DFT results

Within GGA-PBEsol, LaCu3Pt2 [P6/mmm] is found to have a density of states within about 0.4 eV of the Fermi level of 0.326 states/eV per atom and an energy of mixing from LaCu5 and LaPt5 in the P6/mmm structure of -137.9 meV/atom.
The Co_{Ti}⁰ defect in TiCoSi [P31m] (27-atom cell) was studied in GGA-PBEsol, where its density of states within about 0.4 eV of the Fermi level equals 0.757 states/eV per atom.